Crystal & System & Theory & Remark & Incorporation energy of ½Cl$_2$ into the O vacancy (initial charge 0, final charge +1, Fermi energy at the CBM, negative if exothermic) [eV] & Incorporation energy of ½Cl$_2$ into the O vacancy (initial charge +2, final charge +1, Fermi energy at the CBM, negative if exothermic) [eV] \\
\hline
single Cl-for-O substitution in an amorphous InGaZnO$_4$ model obtained by cooling at 3 K ps⁻¹ & avg. over sites & r²SCAN & a learned potential made the glass; not checked against measurements & -2.10 & -1.77 \\